DFT results

amorphous SiO2 with 4.1 Si-CH3 groups/nm², N atom (in NO; bonded to O, and to C of the surface) of reacted NO (turned into CH3NO (with CH3 from the slab, on Si)), coverage 0.69 per nm² by HSE06 ΔSCF on r2SCAN+rVV10 geometries (remark: not checked against measurements; one small patch, and a learned potential made the glass; other products may be lower; less sure, as electrons probably drifted into a level that the hole pulls down; about the mean of a spin-split line) → N 1s binding energy shift relative to N bonded to 3 H in gas-phase NH3 0.67 eV
(-111)-oriented monoclinic ZrO2 after surface hydroxylation (4.5 × 10¹⁴ OH/cm² in bridging sites), N atom (in C9H17N2Zr; bonded to 2 C and Zr, and to Zr of the surface; one of 2 alike) of the adsorbed product of the step O-H* + ZrCp(NMe2)3 → O-Zr(C5H5)(NMe2)2* + HNMe2, coverage 0.75 per nm² by HSE06 ΔSCF on r2SCAN+rVV10 geometries (remark: not checked against measurements; the product may have lower forms) → core-electron binding-energy shift, N 1s, relative to N bonded to 2 C and Zr in ZrCp(NMe2)3 gas, averaged over 3 such sites -0.12 eV